monoclinic ordered Cd0.6Zn0.4S0.6Te0.4 in Cm by HSE06 -> theoretical band gap 1.5 eV
monoclinic Ta2Mo3S5Se5 in Cm, two-dimensional (2D) nanosheet, 2L by HISS -> theoretical band gap 0.0 eV
Zn3Cd3Sn5GeAs12 in P1 by GGA-PBEsol -> theoretical band gap 0.0 eV
Zn2InAl2, thin (100)-oriented layer, ca. 10 Å thick, in the ordered crystal's own setting, outermost In sites occupied by Sn by HISS -> theoretical band gap 0.0 eV
monoclinic KLiZnO2(110) surface in C2/m, thickness t = 9.4 Å by HSE06 -> theoretical band gap 3.1 eV
rhombohedral Sc2BiTe in R-3m by BEEF-vdW -> theoretical band gap 0.0 eV
orthorhombic YScAg4(100) surface in Cmmm, thickness t = 7.6 Å by r²SCAN+rVV10 -> theoretical band gap 0.0 eV
rocksalt baria in Fm-3m by HSE06 -> theoretical band gap 3.3 eV; vs measured: band gap = 4.0 eV (rocksalt)
cubic VTc(110) surface in Pm-3m, thickness t = 6.3 Å by HSE12s -> theoretical band gap 0.0 eV
tetragonal Y4RuCu3 in P4/mmm by HSE06 -> theoretical band gap 0.0 eV
CuSn2 in Fm-3m, (111) surface, 11.1 Å film by BEEF-vdW -> theoretical band gap 0.0 eV
vanadium(II) oxide, thin (11-20)-oriented layer, about 9 Å thick, with sulfur in place of the outermost oxygen by HSE06 -> theoretical band gap 0.0 eV